Relaxed structures from a DFT study of Ge on As's site at the As core of the 90° Shockley partial in BAs (F-43m)

They can include metastable forms and reference structures, such as a clean host or a free molecule. Learned potentials proposed many of the starting structures, and made any amorphous part.

The defect in the dipole's cell (As287B288Ge, charge -1), relaxed in r2SCAN:
576
Lattice="16.5858 -16.6472 0.0114 18.557 16.6472 -0.0169 0 0 13.5337" pbc="T T T"
As 17.333 -14.204 0.037
B 19.245 -13.494 0.033
As 13.284 -11.448 0.022
As 19.153 -11.42 0.023
B 15.236 -10.74 0.024
B 21.071 -10.7 0.016
As 9.281 -8.689 0.016
As 15.202 -8.657 0.019
As 21.04 -8.645 0.012
B 11.254 -7.969 0.005
B 17.159 -7.966 0.018
As 17.18 -5.888 0.018
As 22.987 -5.913 0.003
B 24.926 -5.261 0.013
B 7.261 -5.173 0.013
B 13.262 -5.177 0.014
B 19.141 -5.2 0.013
As 24.97 -3.217 0.014
As 30.645 -3.21 0.01
As 7.193 -3.079 0.009
As 13.343 -3.089 0.015
As 19.229 -3.125 0.016
B 26.899 -2.607 0.033
B 3.223 -2.429 0.034
B 15.356 -2.416 0.017
B 21.194 -2.44 0.007
As 21.391 -0.366 0.002
As 32.362 -0.372 0.017
As 15.575 -0.341 0.031
B 17.56 0.349 0.018
B 30.416 0.293 0.027
As 17.795 2.423 0.015
As 29.992 2.362 0.024
As 6.492 2.491 0.013
As 12.066 2.553 0.027
B 19.785 3.113 0.014
B 31.934 3.12 0.019
B 14.001 3.177 0.013
As 25.847 5.111 -0.009
As 14.079 5.229 0.008
As 19.892 5.191 0.011
B 27.838 5.832 0
B 16.023 5.903 0.009
B 21.876 5.871 0.011
As 16.055 7.965 0.009
As 21.908 7.959 0.009
B 12.197 8.642 0.001
B 23.878 8.65 0.007
B 17.998 8.66 0.008
As 12.187 10.681 0.005
As 17.979 10.732 0.009
As 23.862 10.749 0.005
B 14.111 11.384 -0.003
B 19.92 11.431 0.009
As 19.842 13.509 0.014
B 15.951 14.183 0.007
As 3.001 -0.336 0.083
B 1.011 0.355 0.06
B 6.744 0.394 0.086
Ge 27.073 -0.59 0.16
B 11.604 0.569 0.302
B 9.951 0.565 0.998
As 9.327 2.543 1.531
As 10.306 -3.008 1.596
As 29.398 -0.525 1.601
B 7.365 5.971 1.647
As 14.407 -14.218 1.723
B 16.334 -13.503 1.724
As 16.235 -11.429 1.715
As 22.04 -11.393 1.698
B 12.252 -10.788 1.711
B 18.171 -10.731 1.713
As 12.235 -8.676 1.703
As 18.136 -8.657 1.708
As 23.932 -8.643 1.679
B 8.292 -7.97 1.708
B 14.209 -7.971 1.711
B 20.077 -7.959 1.705
B 25.877 -7.998 1.693
As 25.875 -5.967 1.696
As 14.229 -5.876 1.712
As 20.096 -5.892 1.704
As 8.292 -5.843 1.7
B 27.81 -5.319 1.721
B 16.21 -5.195 1.711
B 22.044 -5.213 1.697
B 10.281 -5.128 1.654
As 27.805 -3.293 1.722
As 4.247 -3.104 1.727
As 16.296 -3.114 1.716
As 22.117 -3.143 1.7
B 29.7 -2.553 1.699
B 24.067 -2.483 1.702
B 6.205 -2.366 1.736
B 12.387 -2.355 1.689
B 18.283 -2.427 1.71
As 18.473 -0.351 1.716
As 24.207 -0.391 1.69
B 20.462 0.335 1.704
B 33.242 0.344 1.718
B 14.693 0.363 1.733
As 26.729 2.303 1.724
As 14.901 2.44 1.706
As 20.74 2.407 1.703
As 3.641 2.457 1.719
B 28.862 2.968 1.701
B 16.863 3.124 1.707
B 22.777 3.071 1.699
B 5.521 3.196 1.696
B 11.18 3.306 1.687
As 28.826 5.107 1.695
As 16.967 5.198 1.702
As 22.858 5.161 1.7
As 11.205 5.311 1.692
B 24.861 5.824 1.699
B 13.145 5.936 1.696
B 18.93 5.889 1.702
As 24.879 7.947 1.695
As 13.161 7.974 1.696
As 18.968 7.967 1.701
B 15.093 8.66 1.698
B 20.928 8.661 1.7
As 15.073 10.717 1.699
As 20.912 10.746 1.702
B 16.998 11.422 1.699
B 22.868 11.454 1.7
As 16.92 13.491 1.701
B 18.836 14.2 1.704
As 18.623 16.293 1.717
As 12.729 -0.283 1.773
B 26.186 0.287 1.761
B 3.968 0.376 1.785
As 6.035 -0.266 1.878
As 9.848 -0.236 3.033
B 9.406 -2.3 3.297
B 30.276 0.284 3.347
B 8.353 3.277 3.254
As 8.331 5.302 3.317
As 17.327 -14.204 3.418
B 19.241 -13.492 3.417
As 13.278 -11.454 3.402
As 19.149 -11.423 3.405
B 15.232 -10.746 3.404
B 21.071 -10.718 3.397
As 9.28 -8.688 3.398
As 15.201 -8.662 3.401
As 21.038 -8.659 3.394
B 11.249 -7.957 3.39
B 17.158 -7.969 3.4
B 22.97 -7.975 3.378
As 17.18 -5.891 3.399
As 22.975 -5.93 3.386
As 11.258 -5.838 3.374
B 24.915 -5.301 3.382
B 13.251 -5.162 3.404
B 19.141 -5.201 3.397
B 7.312 -5.114 3.401
As 24.937 -3.273 3.385
As 30.631 -3.197 3.406
As 13.31 -3.066 3.413
As 19.228 -3.126 3.398
As 7.301 -2.976 3.399
B 26.847 -2.595 3.414
B 3.201 -2.433 3.411
B 15.339 -2.409 3.412
B 21.191 -2.443 3.394
As 21.37 -0.366 3.403
As 32.283 -0.376 3.382
As 2.968 -0.34 3.432
As 15.548 -0.334 3.45
B 17.549 0.35 3.425
B 23.338 0.287 3.405
B 0.985 0.355 3.419
B 11.79 0.395 3.449
As 17.795 2.424 3.4
As 23.718 2.354 3.417
As 29.968 2.364 3.379
As 12.028 2.483 3.376
As 6.47 2.558 3.401
B 25.811 3.011 3.43
B 13.978 3.141 3.394
B 19.786 3.113 3.394
B 31.92 3.112 3.386
As 25.841 5.124 3.413
As 14.066 5.208 3.388
As 19.895 5.193 3.392
B 27.837 5.834 3.391
B 16.015 5.891 3.392
B 21.881 5.877 3.389
B 10.253 5.969 3.377
As 10.253 7.995 3.382
As 16.049 7.959 3.39
As 21.916 7.969 3.389
B 12.199 8.638 3.39
B 17.993 8.656 3.392
B 23.893 8.668 3.386
As 12.187 10.672 3.394
As 17.972 10.73 3.392
As 23.89 10.781 3.386
B 14.103 11.393 3.396
B 19.912 11.428 3.392
As 19.829 13.505 3.394
B 15.937 14.185 3.39
As 26.58 -0.579 3.553
B 6.926 0.563 3.7
B 8.571 0.556 4.407
As 9.192 2.524 4.933
As 10.294 -3.008 5.046
As 24.295 -0.544 5.044
B 7.371 5.957 5.033
As 14.382 -14.223 5.105
B 16.32 -13.512 5.107
As 16.227 -11.435 5.099
As 22.036 -11.386 5.096
B 12.276 -10.756 5.092
B 18.166 -10.737 5.097
As 12.25 -8.66 5.083
As 18.131 -8.663 5.093
As 23.934 -8.649 5.066
B 8.29 -7.973 5.091
B 14.217 -7.963 5.091
B 20.071 -7.969 5.087
B 25.874 -7.986 5.081
As 25.869 -5.955 5.085
As 14.237 -5.875 5.089
As 20.088 -5.905 5.088
As 8.292 -5.849 5.089
B 27.807 -5.306 5.09
B 16.216 -5.195 5.091
B 22.031 -5.233 5.081
B 10.275 -5.129 5.071
As 27.787 -3.273 5.092
As 22.095 -3.176 5.085
As 4.227 -3.122 5.093
As 16.305 -3.117 5.094
B 24.037 -2.565 5.081
B 29.65 -2.5 5.09
B 6.164 -2.37 5.089
B 18.291 -2.426 5.092
B 12.339 -2.35 5.127
As 18.488 -0.35 5.101
As 29.449 -0.412 5.087
B 20.461 0.342 5.091
B 27.513 0.296 5.114
B 33.192 0.338 5.097
B 3.85 0.372 5.132
As 26.976 2.339 5.093
As 14.886 2.439 5.096
As 20.729 2.415 5.089
As 3.637 2.462 5.097
B 16.858 3.119 5.09
B 22.747 3.091 5.085
B 28.946 3.076 5.085
B 5.524 3.215 5.097
B 11.131 3.178 5.063
As 11.178 5.238 5.064
As 16.965 5.196 5.085
As 22.848 5.176 5.084
As 28.874 5.164 5.08
B 13.125 5.898 5.078
B 18.93 5.885 5.084
B 24.846 5.855 5.085
As 13.15 7.948 5.078
As 18.967 7.963 5.082
As 24.873 7.961 5.081
B 15.087 8.644 5.081
B 20.927 8.654 5.082
As 15.07 10.704 5.081
As 20.908 10.738 5.081
B 16.993 11.421 5.083
B 22.861 11.441 5.078
As 16.917 13.497 5.084
B 18.836 14.201 5.088
As 18.615 16.293 5.098
As 5.801 -0.285 5.179
As 12.497 -0.26 5.248
B 14.575 0.369 5.155
As 8.676 -0.266 6.411
B 9.141 -2.33 6.671
As 26.681 -0.594 6.707
B 23.389 0.292 6.748
B 8.349 3.258 6.665
As 8.322 5.287 6.72
As 17.329 -14.205 6.8
B 19.242 -13.496 6.798
As 13.279 -11.451 6.79
As 19.151 -11.423 6.789
B 15.233 -10.743 6.792
B 21.068 -10.705 6.783
As 9.281 -8.687 6.785
As 15.2 -8.658 6.786
As 21.036 -8.651 6.779
B 11.254 -7.968 6.772
B 17.158 -7.967 6.785
B 22.97 -7.97 6.762
As 11.271 -5.859 6.756
As 17.18 -5.888 6.785
As 22.977 -5.926 6.771
B 24.916 -5.292 6.783
B 7.261 -5.173 6.78
B 13.263 -5.177 6.781
B 19.142 -5.2 6.782
As 24.946 -3.262 6.782
As 30.629 -3.198 6.776
As 7.193 -3.079 6.776
As 13.343 -3.089 6.783
As 19.228 -3.124 6.785
B 26.866 -2.606 6.782
B 3.22 -2.43 6.799
B 15.356 -2.417 6.785
B 21.195 -2.442 6.778
As 21.394 -0.366 6.766
As 32.285 -0.377 6.813
As 2.995 -0.337 6.842
As 15.575 -0.341 6.799
B 17.56 0.348 6.788
B 30.278 0.293 6.819
B 1 0.354 6.814
As 17.795 2.422 6.784
As 23.729 2.358 6.752
As 29.969 2.368 6.793
As 6.492 2.49 6.779
As 12.066 2.553 6.794
B 25.817 3.004 6.751
B 19.784 3.112 6.783
B 31.923 3.114 6.786
B 14.002 3.176 6.78
As 25.844 5.122 6.76
As 14.079 5.227 6.775
As 19.892 5.191 6.779
B 27.838 5.834 6.77
B 10.251 5.95 6.753
B 16.023 5.903 6.775
B 21.876 5.871 6.779
As 10.251 7.983 6.757
As 16.055 7.966 6.774
As 21.908 7.959 6.776
B 12.196 8.634 6.765
B 17.997 8.66 6.773
B 23.878 8.652 6.775
As 12.185 10.67 6.765
As 17.978 10.733 6.773
As 23.862 10.75 6.773
B 14.101 11.39 6.766
B 19.918 11.431 6.774
As 19.84 13.509 6.777
B 15.935 14.184 6.776
B 6.746 0.394 6.851
B 11.604 0.569 7.07
B 9.951 0.564 7.765
As 9.327 2.542 8.299
As 23.932 -8.643 8.448
B 10.281 -5.128 8.421
As 10.306 -3.008 8.363
B 7.365 5.971 8.415
As 14.409 -14.217 8.487
B 16.335 -13.502 8.488
As 16.236 -11.428 8.482
As 22.04 -11.393 8.465
B 12.254 -10.788 8.48
B 18.172 -10.73 8.479
As 12.236 -8.675 8.471
As 18.137 -8.656 8.476
B 8.292 -7.969 8.477
B 14.21 -7.971 8.479
B 20.079 -7.958 8.472
B 25.876 -7.998 8.464
As 25.874 -5.968 8.469
As 14.23 -5.876 8.479
As 20.098 -5.891 8.474
As 8.293 -5.842 8.467
B 27.812 -5.327 8.469
B 16.211 -5.195 8.479
B 22.046 -5.211 8.466
As 27.811 -3.307 8.464
As 4.247 -3.103 8.492
As 16.297 -3.113 8.484
As 22.12 -3.141 8.471
B 29.702 -2.56 8.49
B 24.073 -2.482 8.468
B 6.205 -2.366 8.502
B 12.387 -2.355 8.456
B 18.285 -2.427 8.479
As 18.479 -0.351 8.485
As 24.223 -0.395 8.481
As 12.729 -0.283 8.54
B 20.474 0.335 8.476
B 26.205 0.275 8.46
B 33.246 0.344 8.476
B 3.97 0.376 8.545
B 14.693 0.363 8.501
As 26.741 2.302 8.466
As 14.901 2.44 8.474
As 20.744 2.407 8.472
As 3.642 2.456 8.483
B 28.872 2.969 8.474
B 16.863 3.124 8.475
B 22.781 3.071 8.471
B 5.521 3.196 8.461
B 11.18 3.305 8.455
As 28.828 5.109 8.468
As 16.967 5.198 8.468
As 22.859 5.162 8.468
As 11.205 5.311 8.46
B 24.861 5.827 8.469
B 13.146 5.934 8.462
B 18.93 5.889 8.468
As 24.879 7.948 8.464
As 13.161 7.972 8.462
As 18.968 7.967 8.466
B 15.094 8.659 8.463
B 20.928 8.66 8.466
As 15.073 10.716 8.463
As 20.913 10.746 8.467
B 16.998 11.42 8.464
B 22.868 11.454 8.466
As 16.921 13.49 8.464
B 18.836 14.2 8.466
As 18.626 16.293 8.472
As 29.429 -0.535 8.579
As 6.036 -0.266 8.641
As 9.847 -0.236 9.8
B 8.352 3.278 10.021
B 22.978 -7.961 10.146
As 11.258 -5.837 10.141
B 9.406 -2.3 10.063
As 27.119 -0.585 10.051
As 12.028 2.483 10.143
As 8.331 5.303 10.085
B 10.254 5.971 10.145
As 17.333 -14.202 10.182
B 19.245 -13.489 10.182
As 13.286 -11.449 10.171
As 19.153 -11.419 10.172
B 15.238 -10.741 10.172
B 21.075 -10.713 10.163
As 9.28 -8.689 10.166
As 15.204 -8.659 10.168
As 21.044 -8.651 10.161
B 11.249 -7.957 10.157
B 17.161 -7.967 10.167
As 17.183 -5.889 10.167
As 22.989 -5.912 10.156
B 24.934 -5.261 10.154
B 13.251 -5.162 10.171
B 19.142 -5.198 10.165
B 7.311 -5.114 10.168
As 24.965 -3.214 10.16
As 30.648 -3.211 10.183
As 13.31 -3.065 10.18
As 19.233 -3.124 10.167
As 7.3 -2.975 10.165
B 26.906 -2.594 10.158
B 3.204 -2.433 10.176
B 15.339 -2.409 10.179
B 21.197 -2.44 10.166
As 21.392 -0.365 10.173
As 32.368 -0.373 10.172
As 2.976 -0.339 10.192
As 15.549 -0.334 10.217
B 23.371 0.284 10.203
B 30.418 0.295 10.165
B 1.001 0.356 10.175
B 11.789 0.395 10.216
B 17.552 0.35 10.19
As 17.797 2.424 10.167
As 23.73 2.352 10.185
As 29.997 2.364 10.155
As 6.47 2.558 10.168
B 25.822 2.992 10.192
B 13.977 3.141 10.162
B 19.788 3.114 10.162
B 31.938 3.12 10.155
As 25.847 5.114 10.176
As 14.066 5.208 10.155
As 19.896 5.194 10.159
B 27.839 5.832 10.161
B 16.015 5.891 10.158
B 21.881 5.876 10.157
As 10.254 7.997 10.151
As 16.05 7.957 10.155
As 21.917 7.969 10.155
B 12.2 8.642 10.153
B 17.993 8.655 10.157
B 23.893 8.668 10.154
As 12.192 10.675 10.156
As 17.975 10.728 10.157
As 23.89 10.782 10.153
B 14.113 11.383 10.164
B 19.914 11.427 10.157
As 19.832 13.505 10.157
B 15.955 14.182 10.159
B 6.925 0.563 10.466
B 8.57 0.556 11.174
As 9.192 2.524 11.7
As 12.251 -8.659 11.85
As 23.939 -8.641 11.833
B 25.878 -7.973 11.848
B 22.035 -5.221 11.848
B 10.275 -5.129 11.838
As 10.293 -3.008 11.813
As 24.353 -0.488 11.846
B 11.13 3.178 11.83
As 11.178 5.238 11.831
As 28.88 5.159 11.848
B 13.124 5.902 11.845
B 7.373 5.962 11.8
As 13.15 7.952 11.845
As 18.967 7.964 11.849
As 24.874 7.956 11.847
B 15.09 8.64 11.848
B 20.927 8.654 11.849
As 15.077 10.695 11.849
As 20.909 10.739 11.848
B 17 11.417 11.85
B 22.862 11.442 11.845
As 14.403 -14.221 11.874
B 16.332 -13.506 11.874
As 16.234 -11.431 11.866
As 22.039 -11.383 11.863
B 12.279 -10.755 11.86
B 18.17 -10.732 11.864
As 18.134 -8.66 11.859
B 8.29 -7.973 11.858
B 14.218 -7.962 11.858
B 20.074 -7.964 11.854
As 14.237 -5.874 11.856
As 20.093 -5.901 11.854
As 25.879 -5.937 11.853
As 8.291 -5.849 11.856
B 27.822 -5.296 11.853
B 16.216 -5.194 11.858
As 27.812 -3.265 11.868
As 22.113 -3.166 11.851
As 4.227 -3.121 11.86
As 16.306 -3.116 11.86
B 24.047 -2.507 11.856
B 29.685 -2.5 11.861
B 6.164 -2.369 11.856
B 18.291 -2.425 11.857
B 12.338 -2.35 11.893
As 29.564 -0.395 11.861
As 5.801 -0.285 11.947
As 18.492 -0.35 11.866
B 20.467 0.342 11.856
B 27.57 0.283 11.872
B 33.276 0.344 11.867
B 3.85 0.373 11.9
B 14.575 0.37 11.921
As 26.987 2.312 11.852
As 14.886 2.439 11.863
As 20.733 2.414 11.855
As 3.638 2.464 11.864
B 16.858 3.12 11.857
B 22.753 3.091 11.853
B 28.955 3.068 11.854
B 5.525 3.217 11.864
As 16.965 5.197 11.852
As 22.85 5.174 11.851
B 24.849 5.846 11.85
B 18.93 5.885 11.851
As 16.929 13.49 11.852
B 18.848 14.2 11.854
As 18.661 16.296 11.863
As 12.497 -0.26 12.015
As 8.675 -0.266 13.179
B 9.14 -2.33 13.439
B 8.349 3.259 13.432
B 22.975 -7.961 13.528
As 11.271 -5.859 13.522
B 23.375 0.286 13.499
As 23.73 2.352 13.521
B 25.821 2.985 13.519
As 8.323 5.289 13.487
B 10.252 5.952 13.519
As 10.253 7.987 13.522
